Calculated properties

When BaThSc2PtGeN in P4/nmm is calculated with r2SCAN meta-GGA, the net spin moment is 0.00 μB per atom.
We ran r2SCAN meta-GGA on Ti4Zn2N3 in P-3m1 and found that its net spin moment is 0.00 μB per atom.